DFT results

| crystal | symmetry | method | result | experimental value |
|---|---|---|---|---|
| Fe3Al2Si3 | P-1, #2 | r²SCAN | density 5.31 g/cm³; energy above competing phases -14 meV/atom; cohesive energy 4.69 eV/atom | - |
| Na2GdYSe4 | R-3m, #166 | r²SCAN | density 4.88 g/cm³; energy above competing phases 0 meV/atom; cohesive energy 4.53 eV/atom | - |
| HfVTe | P4/nmm, #129 | r²SCAN | density 8.63 g/cm³; energy above competing phases 94 meV/atom; cohesive energy 4.88 eV/atom; states at Fermi level 0.32 per eV per atom | - |
| Ga2Al2Hf3Sn2O16 | C2/m | GGA-PBEsol | density 6.87 g/cm³; energy above competing phases 57 meV/atom | - |
| SiSe2 | I-42d, #122 | r²SCAN | density 3.89 g/cm³; energy above competing phases 17 meV/atom; cohesive energy 3.75 eV/atom | SiSe2 (phase not stated): density = 3.665 g/cm³, cohesive energy = 3.61 eV per atom (heats of formation) |
| CaAl | Cmcm | r2SCAN+rVV10 | density 2.06 g/cm³; energy above competing phases 35 meV/atom; cohesive energy 3.24 eV/atom; states at Fermi level 0.44 per eV per atom | - |
| Dy2MgSi2 | P4/mbm, #127 | r²SCAN | density 6.25 g/cm³; energy above competing phases -53 meV/atom; states at Fermi level 0.29 per eV per atom | - |
| Si2(CN2)N2 | Cc | r2SCAN+rVV10 | density 2.33 g/cm³; energy above competing phases 96 meV/atom; cohesive energy 6.03 eV/atom | - |